- V_N–H complex near the SiO<sub>2</sub>/polar GaN interface, 5.9 Å deep in GaN, interface 2, N-face (000-1) GaN/SiO<sub>2</sub>: r2SCAN meta-GGA (remark: one site in one model; the passivant doesn't stay bonded at the defect; not checked against measurements) ΔE(passivation) with H<sub>2</sub> molecules as the source or sink of atoms, for ε<sub>F</sub> at midgap in GaN (negative values exothermic) 0.26 eV
- elementary step CH<sub>3</sub>OH* → CH<sub>3</sub>O* + H* on the Ru(10-15) surface precovered by 1.2 chd nm⁻², 1.69 nm² cell, chd: 1,3-cyclohexadiene: optB88-vdW//rev-vdW-DF2 (remark: the same calculation in rev-vdW-DF2 missed its lab check on clean surfaces' barriers) reaction barrier measured from the adsorbed reactant 0.59 eV, E<sub>a</sub>,rev (from separately adsorbed products) 1.47 eV